Computed values

At the harmonic transition-state theory on r²SCAN+rVV10//rev-vdW-DF2 level, SiH2Cl2(a) → SiHCl2(a) + H(a) on Si-terminated Mo3Si(110) predosed to a coverage of 17.0 O atoms/nm² (slab cell with a surface area of 1.35 nm²) (remark: the same calculation in rev-vdW-DF2 missed its lab check on clean surfaces' barriers; the surface itself rearranges; the layer rearranges into a lower form than its reference; it may split as it lands; the layer has a lower arrangement that the search missed; the barrier may be too high, as the path starts above the reactants' lowest state; counts from the reactant's rearranged layer; the top may be too high, as its layer is in a higher form than the reactant's; the search may have missed a lower arrangement of the layer; may include a further rebuilding of the surface) shows a log10(k1/s⁻¹), forward step, T = 200 °C of -56.5, a log10(k1/s⁻¹), forward step, T = 300 °C of -44.6 and a log10(k1/s⁻¹), forward step, T = 400 °C of -36.2.
According to ωB97M-V//ωB97X-D3(BJ), the gas-phase ion-pair formation e⁻ + Sc(NH2)(NEtMe)2 → Sc(NEtMe)2⁺ (rearranged) + NH2⁻ + e⁻ (remark: not checked against measurements) has a thermodynamic threshold energy at 0 K of 8.50 eV.
According to r²SCAN + T-matrix and Boltzmann transport, Cd on the Si site (Cd_{Si}) in 4H-SiC (4H, Si(h) site, charge state +1, 3 unpaired electrons, free-carrier scattering neglected, directionally averaged) (remark: this method missed its lab check on dopants that give free carriers; the defect's scattering is probably a little low; leaves out scattering by the defect's spin or reorientation) has a 300 K lattice thermal conductivity at a defect density of 1E17 cm-3 of 423 W m⁻¹ K⁻¹, a lattice thermal conductivity κL (300 K, 1e18 defects/cm³) of 395 W m⁻¹ K⁻¹, a κL at room temperature with 1 × 10¹⁹ defects/cm³ of 311 W m⁻¹ K⁻¹ and a kph (300 K, defect conc. 1e20 cm⁻³) of 156 W m⁻¹ K⁻¹.
At the DFT (r2SCAN) level, an In atom (bonded to 5 O; to 6 O without the defect; 2.82 Å from the defect) at interstitial H (charge +1; as a hydroxyl; nearest metals Zn at 2.5 Å, In at 2.8 Å, In at 2.9 Å, In at 3.0 Å and In at 3.0 Å) in amorphous indium gallium zinc oxide with an atomic ratio of In:Ga:Zn = 10:1:1 (remark: such values missed their lab check, which had only other elements; a learned potential made the glass; the structure isn't a minimum in HSE06; includes a lasting rearrangement of the glass) shows a ¹¹⁵In NQCC (C_Q) of 269 MHz and a quadrupole asymmetry parameter η of 0.68.
At the DFT (LDA) level, polar orthorhombic (Pca21) HfO2 with Y on 6.25% of the cation sites and compensating vacancies on 1.56% of the O sites ((001) film at +1% biaxial strain, one quasi-random Hf30Y2O63 cell, lowest unconstrained path found for polarization reversal in 32 formula units) (remark: not checked against measurements; the path passes a structure below both polar states) shows a barrier height for polarization switching of 28.7 meV per formula unit.
According to ωB97M-V/SMD//B3LYP-D4 with no outer waters, the aqueous conversion of [Zr(C4H5NO4)(OH)2(H2O)2] (pentagonal bipyramidal, singlet, ligand bound by 1 amine N and 2 carboxyl O) to [Zr(C4H5NO4)(OH)2(H2O)3] (dodecahedral, singlet, ligand bound by 1 amine N and 2 carboxyl O) (balanced by liquid water; ligand, in any protonation state: iminodiacetate) (remark: not checked against measurements) has a standard free energy change ΔG° at 25 °C of 19.2 kJ mol⁻¹.
According to r²SCAN on r²SCAN+rVV10 geometries, a surface O atom (bonded to H and Hf, and to Hf of the adsorbate; 0.2 Å above the adsorbate-free surface's top heavy atom) beside intact adsorbed Hf(OtBu)4 on HfO2(-111) (monoclinic, hydroxylated, 2.3 terminal OH nm⁻² + 2.3 bridging OH nm⁻²) (coverage 0.57 × 10¹⁴ cm⁻²) has a ground-state Bader charge of O of -1.31 e and a Bader charge of O with the core hole (hole charge included) of -0.83 e.
At the PBEsol ΔSCF on r²SCAN+rVV10 geometries level, a Cl atom (bonded to Al, and to Zn of the surface; Cl-Al 2.46 Å, Cl-surface Zn 2.63 Å) of intact adsorbed AlCl3 on hydroxylated wurtzite ZnO(0001), with 5.6 bridging OH per nm² (coverage 0.92 per nm²) (remark: not checked against measurements; the slab has an unscreened polarization field; partly dissociated, with a bond stretched by over 18%; at best metastable, as a reacted form is lower; a bond of the surface opens) shows a Cl 2p3/2 binding energy shift relative to Cl bonded to Al in gas-phase AlCl3 of -5.01 eV.
At the r²SCAN+rVV10 level, a parallel bilayer of GaSe-type AlSe on PtSe2 with its upper layer shifted 7/12 of the cell's long diagonal from AbC CaaC stacking (A/B/C positions listed from the lowest plane, anions capitalized, commensurate cell from straining to a common lattice, AbC AbbA is at 1/3) (remark: not checked against measurements) shows an energy relative to AbC AbbA stacking of 6.02 meV per unit cell, an interlayer spacing d (between the facing atomic planes) of 3.328 Å and a potential step ΔV (upper minus lower vacuum) of 153.5 mV.
According to HSE06 on r²SCAN geometries, a Zn atom (bonded to 4 O; 3.08 Å from the defect) at interstitial H (charge -1; as H on metal; nearest metals Zn at 1.6 Å, In at 2.0 Å, Zn at 2.4 Å, Zn at 2.7 Å and Zn at 3.1 Å) in a-In-Zn-O (cation ratio In:Zn = 1:1) (remark: such values missed their lab check; a learned potential made the glass; usually not the lowest form at this charge; includes a lasting rearrangement of the glass) has a C_Q(⁶⁷Zn) of 32.5 MHz.
At the hybrid DFT (HSE06) level, an O–B defect pair (O_{N}–B_{Al}) in AlN (charge 0, spin 1/2, about Cs symmetry, nucleus: N with 1 B at 1.59 Å and 3 Al at 1.92 Å, 1.59 Å from the atom with the most spin, mean of 2 alike) shows a principal component of A(¹⁴N) with the smallest absolute value of 10.0 MHz, a principal component of A(¹⁴N) with the second-largest magnitude of 10.3 MHz, a principal ¹⁴N hyperfine coupling constant of largest magnitude of 17.2 MHz and a core spin-polarisation contribution to the ¹⁴N Fermi contact term of -1.28 MHz.
At the r²SCAN+rVV10 level, the band of the rock of CH3 bonded to Si (mixed with the antisymmetric Si-C stretch of CH3 bonded to Si; the 2nd highest in wavenumber of 3 such; 2 modes per cell) at the reacting site after the step SiMe3(NMe2) → SiMe3* + NMe2* on clean (111) surface of silver (1.2 nm² per periodic cell) (remark: such values missed their lab check in r2SCAN+rVV10; the product may have lower forms) shows an intensity-weighted average harmonic wavenumber of 727 cm^-1 and a harmonic wavenumber with deuterium substituted for hydrogen of 571 cm^-1.
According to hybrid DFT (HSE06), a Zn–S defect pair (Zn_{Si}–S_{Si}) in Si (charge +1, spin 1/2, about Cs symmetry, nucleus: Si with 3 Si at 2.32 to 2.36 Å and 1 Zn at 2.41 Å, with the most spin, mean of 2 alike) (remark: probably depends on the cell's size; the isotropic part lacks core polarization) has a smallest-magnitude principal value of the ²⁹Si hyperfine tensor of -32.5 MHz, a ²⁹Si principal hyperfine coupling constant (intermediate in magnitude) of -33.8 MHz and a largest-magnitude principal component of A(²⁹Si) of -97.7 MHz.
At the DFT (r2SCAN) level, a regular Si-Si bond plus N near the SiO2-on-Si(001) interface (a-SiO2 side of interface 2, d = 0.2 Å) (remark: one site in one model; not checked against measurements) shows a ΔE_pass (molecular N2 reference, EF at Si midgap, negative if exothermic) of -0.34 eV and a defect passivation energy with NH3 as the reactant and 3/2 H2 as the byproduct (Fermi energy at the center of the silicon bandgap, negative if exothermic) of 0.65 eV.
At the B2GP-PLYP-D3(BJ)//ωB97X-D3(BJ) level, the gas-phase dissociative electron attachment e⁻ + IrCp(vtms)(CO) → IrCp(CO)⁻ + SiMe3(vinyl) (vtms: vinyltrimethylsilane) (remark: not checked against measurements) shows a thermodynamic threshold energy at 0 K of 1.24 eV.
According to PBEsol ΔSCF on r²SCAN+rVV10 geometries, a C atom (in C11H19O2Ti; bonded to 3 H and C; 4.4 Å above the adsorbate-free surface's top heavy atom; one of 3 alike) of the adsorbed product of the step O-Ti(C5Me5)(OMe)2* + H2O → O-Ti(C5Me5)(OH)(OMe)* + MeOH (earlier: Ti(C5Me5)(OMe)3 binds at O-H and loses OMe as MeOH) on surface-hydroxylated anatase TiO2(001) (4.7 OH_t/nm²) (coverage 0.78 × 10¹⁴ cm⁻²) (remark: its lab check passed, but had no case like this; the real surface's full reconstruction is left out; the product may have lower forms) has a binding energy Eb of the carbon 1s level with respect to the vacuum level of the surface without adsorbates (calibrated to one measured line) of 291.16 eV.